First-principles data

Task: estimate the HSE06 hybrid DFT result for a rhombohedral intermetallic Sc₄Pd₂Ag(0001) slab (R3̄m, rhombohedral) (t_film = 14.8 Å).
Answer: DOS within ~0.2 eV of EF 0.702 states/eV per atom